Calculated properties

* NbWSe4 in #164: PBE+rVV10L density of states within about 0.4 eV of the Fermi level 0.385 states/eV per atom
* CdHgS2 in #115: HSE06 calculated band gap 1.0 eV
* ZrSSe in #156, free-standing 2D crystal, 3 layers thick: r2SCAN+D3(BJ) cleavage energy 0.4 J/m²
* fcc platinum (111) surface, 6.9 Å thick: PET-OMAD-S (machine-learned potential) surface energy 1.6 J/m² [experiment: Pt (Fm-3m): mean surface energy 2.28 J/m² (polycrystal)]